Formula	Symmetry	System	Method	Remark	Result
tungsten mononitride	P63mc	+0.8% (0001) biaxial strain	SCAN	-	density of states within about 0.4 eV of the Fermi level 0.352 states/eV per atom
Ti4Ru3Cu	Pmmm	-	DFT (PBEsol)	-	density of states within about 0.4 eV of the Fermi level 0.611 states/eV per atom
CoIn2	Fddd	-	WC	-	density of states within about 0.4 eV of the Fermi level 0.940 states/eV per atom
W2VO6	P42/mnm	-	MVS	-	density of states within about 0.4 eV of the Fermi level 0.314 states/eV per atom; spin polarisation near the Fermi level 53.70 %; largest spin moment on one atom 1.845 μB
Ga3Al3N4As2	P3m1	in the unit cell of Ga3Al3N4P2	DFT (r2SCAN)	-	density of states within about 0.4 eV of the Fermi level 0.103 states/eV per atom
LaMnAl6	P4/mmm	ferromagnetically ordered	DFT (r2SCAN)	-	density of states within about 0.4 eV of the Fermi level 0.360 states/eV per atom; spin polarisation near the Fermi level -34.95 %; largest spin moment on one atom 3.056 μB
Y4RuNi3	I4/mmm	+0.75% (001) biaxial strain	DFT (PBEsol)	-	density of states within about 0.4 eV of the Fermi level 0.616 states/eV per atom; energy relative to the unstrained cell 0.965 meV/atom; mean in-plane stress, positive in tension 1.236 GPa
Pt3Ni2Al	Cmmm	-	DFT (r2SCAN)	-	density of states within about 0.4 eV of the Fermi level 0.811 states/eV per atom; spin polarisation near the Fermi level -59.13 %; largest spin moment on one atom 0.966 μB
CmPd3	Pm-3m	uniaxial [110] strain of +3%	HSEsol	-	density of states within about 0.4 eV of the Fermi level 0.240 states/eV per atom; largest spin moment on one atom 6.793 μB
TaNb2Co2Al7	Cm	-	MS2	-	density of states within about 0.4 eV of the Fermi level 0.618 states/eV per atom
TaNb2MoCo8	P3m1	under 10 GPa	HISS	doubtful: the cell isn't fully relaxed	density of states within about 0.4 eV of the Fermi level 0.400 states/eV per atom; spin polarisation near the Fermi level 2.38 %; largest spin moment on one atom 2.171 μB
TiFeIrZn	F-43m	moments aligned in the same direction	DFT (PBEsol)	-	density of states within about 0.4 eV of the Fermi level 0.891 states/eV per atom; spin polarisation near the Fermi level -56.90 %; largest spin moment on one atom 0.945 μB
TiCr2AlC2	P63/mmc	+2.25% shear strain between [11-20] and [0001]	DFT (PBEsol)	-	density of states within about 0.4 eV of the Fermi level 0.668 states/eV per atom; spin polarisation near the Fermi level 15.53 %; largest spin moment on one atom 0.660 μB; energy relative to the unstrained cell 2.303 meV/atom; shear stress 3.113 GPa
Hf2Zr2RuRh3	P1	-	HISS	-	density of states within about 0.4 eV of the Fermi level 0.317 states/eV per atom
Ir6Zn3Al2Ga	Cmmm	-	hybrid DFT (HSE06)	-	density of states within about 0.4 eV of the Fermi level 0.182 states/eV per atom
V4TiSSe9	P3m1	-	rVV10	-	density of states within about 0.4 eV of the Fermi level 0.670 states/eV per atom; spin polarisation near the Fermi level 28.59 %; shear modulus (Hill average) 23.11 GPa; Young's modulus (Hill average) 57.24 GPa; elastic constant C11 96.64 GPa; elastic constant C12 14.03 GPa
Ni2MnFe	Pmm2	-	DFT (r2SCAN)	-	density of states within about 0.4 eV of the Fermi level 0.747 states/eV per atom; spin polarisation near the Fermi level -27.57 %; largest spin moment on one atom 3.300 μB
Al7N3As3Sb	Imm2	-	DFT (PBEsol)	-	density of states within about 0.4 eV of the Fermi level 0.133 states/eV per atom
Ti8Ru3Pd	P4/mmm	-	HSE03	-	density of states within about 0.4 eV of the Fermi level 0.710 states/eV per atom
NbMoSe4	P-3m1	-	TASK	-	density of states within about 0.4 eV of the Fermi level 0.362 states/eV per atom
Mn6Al2BC	R-3m	-	DFT (r2SCAN)	-	density of states within about 0.4 eV of the Fermi level 0.489 states/eV per atom; spin polarisation near the Fermi level -28.42 %; largest spin moment on one atom 3.282 μB
Cs3KO8	C2	on the lattice of Cs3RbO8	DFT-LDA	-	density of states within about 0.4 eV of the Fermi level 1.294 states/eV per atom
PuIn2	Cmmm	+0.75% (100) biaxial strain	DFT (PBEsol)	not the ground state	density of states within about 0.4 eV of the Fermi level 2.502 states/eV per atom; largest spin moment on one atom 5.210 μB; energy relative to the unstrained cell 0.815 meV/atom; mean in-plane stress, positive in tension 0.713 GPa
HfZr5Se6	P-62m	-	DFT (r2SCAN)	-	density of states within about 0.4 eV of the Fermi level 0.408 states/eV per atom; shear modulus (Hill average) 42.01 GPa; Young's modulus (Hill average) 111.1 GPa; elastic constant C11 141.9 GPa; elastic constant C12 93.96 GPa; elastic constant C13 69.17 GPa